First-principles data

Compound & Symmetry & System & Functional & Spin population summed over all Ir atoms [electrons] & Spin population summed over all Si atoms [electrons] \\
\hline
diamond cubic Si & Fd-3m & Ir on Si's site, charge 0, spin 1/2, about C3v symmetry & DD-PBE0 on HSE06 geometries & 0.22 & 0.78 \\